DFT results

O at the Σ5 (210)[001] symmetric tilt grain boundary of Cu (fcc), interstitial site, solute coverage 3.5 atoms/nm² / DFT (r2SCAN) / minimum O-Cu distance: 1.95 Å / q_Bader(O solute): -1.11 e / expansion normal to the boundary relative to the clean boundary: 0.17 Å